Computed values

| Formula | Symmetry | Method | Coulomb pseudopotential μ* for a phonon energy of 25 meV |
|---|---|---|---|
| Ho2Ni3B6 | Cmmm | a calculation of the electrons' pair interaction (RPA screening on LDA's bands, with Morel-Anderson retardation) | 0.14 |